First-principles data

pristine Ru(0001) against a methylated amorphous SiO2 model of SiOCH bearing 2.8 Si-CH3 and 1.4 OH groups per nm², initial uptake of bis(cyclopentadienyl)ruthenium after the inhibitor aniline (100 Pa; a layer with a one-molecule gap in each cell wherever it stays), precursor pressure of 10 Pa by transition-state theory on optB88-vdW//r2SCAN+rVV10 (no better than guessing on published processes) (remark: r2SCAN+rVV10 missed its lab check on sticking probabilities; first steps on ideal surfaces, not a film's selectivity; one patch of a glass that a learned potential made; the slab may have a lower form; this approach missed its lab check on selectivity; uptake on Ru(0001) may be too high; uptake on SiOCH is rough) => log10 of the uptake rate ratio of Ru(0001) to SiOCH at 150 °C 19.1, log10 of the uptake rate ratio of Ru(0001) to SiOCH at 250 °C 15.3, log10 of the uptake rate ratio of Ru(0001) to SiOCH at 350 °C 12.9